When N_i in MoP in P-6m2 (P_N2 = 1 bar, solid solution only, compounds not considered) is calculated with PBEsol on rescaled r2SCAN geometries (remark: not checked against measurements), the log10 of the nitrogen solubility (atoms per host atom) at 100 °C is -38.8, the log10 of the nitrogen solubility (atoms per host atom) at 400 °C is -23.6 and the log10 of the nitrogen solubility (atoms per host atom) at 800 °C is -16.6. When N_i in TiC in Fm-3m (N kicks out one C and occupies its site, NH3 and H2 partial pressures of 1 bar each, neglecting compound formation) is calculated with RPBE on rescaled r2SCAN geometries (remark: not checked against measurements; the lowest interstitial has a host atom off its site, which may take a high barrier to reach; in the undisturbed crystal it would dissolve less, bind to vacancies much more strongly and perhaps move faster), the log10 of the nitrogen solubility (atoms per host atom) at 100 °C is -23.6, the log10 of the nitrogen solubility (atoms per host atom) at 400 °C is -12.1 and the log10 of the nitrogen solubility (atoms per host atom) at 800 °C is -6.5.